DFT-PBEsol run on Sr3MgP (strontium magnesium phosphide) (space group Pm-3m), Sb-for-P substitution (SbP), 1/8 substitution finished: substitution energy E_sub = 1.1 eV